crystal  case  functional  mean length of its Br-Mo bonds to the surface (before the kick) [Å]  Bader effective charge of the struck bromine atom before momentum transfer [e]  average QTAIM charge of the Mo atoms directly bonded to it before the impulse [e]
initially clean Mo(110) with 4.8 Br atoms added per nm²  recoil ejection of Br from the surface, kick along the outward normal to the Br atom, which has 3 Br-Mo bonds to the surface and is outermost, 0.84 nm² cell at 0 K  DFT-r2SCAN  2.71  -0.53  0.12